Calculated properties

At the transition-state theory on RPBE//r2SCAN+rVV10 level, the reaction SiH4(g) + H* → SiH3* + H2(g) (exchange with a surface group; the molecule's Si atom gives one of its own H atoms to the leaving group, and takes the surface's) at a surface Si atom on (111) face of silicon capped with hydrogen atoms (A = 1.15 nm² per surface cell) (remark: not checked against measurements) shows a log₁₀ of the rate of crossing the barrier from the gas, per free site, in s⁻¹, at p = 1 Torr and T = 400 °C of -11.8, a log₁₀ of the rate of crossing the barrier from the gas, per free site, in s⁻¹, at p = 1 Torr and T = 600 °C of -7.6, a log₁₀ of the rate of crossing the barrier from the gas, per free site, in s⁻¹, at p = 1 Torr and T = 800 °C of -5.0 and a log₁₀ of the rate of crossing the barrier from the gas, per free site, in s⁻¹, at p = 1 Torr and T = 1000 °C of -3.1.

According to transition-state theory on HSE06-D3(BJ)//r2SCAN+rVV10, the etch step (*O)3Si(OH) + SF4(g) → (*O)3SiF + SF3(OH)(g) (SF4 replacing OH) on a-SiO₂ surface, OH coverage 4.1 nm⁻² (site with one Si atom initially bonded to four O atoms (1.59, 1.61, 1.64, 1.65 Å), 1.45 nm² surface cell) (remark: r2SCAN+rVV10 missed its lab check on barriers; one patch of a glass that a learned potential made; one site of one small amorphous model; the surface is metastable, as it has a lower form) has a log10 of the rate per vacant site in s⁻¹ for barrier crossing from the gas phase, 1 Torr and 25 °C of -15.0, a log10 of the rate per vacant site in s⁻¹ for barrier crossing from the gas phase, 1 Torr and 250 °C of -8.3, a log10 of the rate per vacant site in s⁻¹ for barrier crossing from the gas phase, 1 Torr and 600 °C of -4.5, a log10 of the unimolecular rate constant in s⁻¹ at 25 °C, adsorbed state to transition state of -10.3, a log10 of the unimolecular rate constant in s⁻¹ at 250 °C, adsorbed state to transition state of -0.7 and a log10 of the unimolecular rate constant in s⁻¹ at 600 °C, adsorbed state to transition state of 4.4.